## AlCdSbSe (space group R3m, rhombohedral)
r²SCAN results
shear modulus: 24 GPa
Young's modulus: 62 GPa

## AgCO3 (space group C2/c)
r²SCAN results
shear modulus: 24 GPa
Young's modulus: 65 GPa

## Ta2SrN3 (space group P63/mcm, hexagonal)
r²SCAN results
shear modulus: 144 GPa
Young's modulus: 357 GPa

## AlCd2AgSe4 (space group I-42m, tetragonal)
r²SCAN results
shear modulus: 17 GPa
Young's modulus: 45 GPa

## Hg3(AsO4)2 (mercury(II) orthoarsenate) (space group P21/c, monoclinic)
r²SCAN results
shear modulus: 20 GPa
Young's modulus: 53 GPa

## IrCrO4 (space group Cmmm, orthorhombic)
r²SCAN results
shear modulus: 114 GPa
Young's modulus: 299 GPa

## Al2Cu4Ti3 (space group I4/mmm, tetragonal)
r²SCAN results
shear modulus: 74 GPa
Young's modulus: 187 GPa

## GaSi2O6 (space group P-1, triclinic)
r2SCAN+rVV10 results
shear modulus: 35 GPa
Young's modulus: 90 GPa

## Ag4Ca2Sr (space group Immm, orthorhombic)
r²SCAN results
shear modulus: 17 GPa
Young's modulus: 44 GPa

## double perovskite Ca2FeWO6 (space group P21/c)
r2SCAN+U results
shear modulus: 65 GPa
Young's modulus: 171 GPa

## pyrochlore Y2Ge2O7 (space group Fd-3m)
r2SCAN+U results
shear modulus: 124 GPa
Young's modulus: 312 GPa

## K2Pd2Sn (space group Immm)
r2SCAN+rVV10 results
shear modulus: 16 GPa
Young's modulus: 42 GPa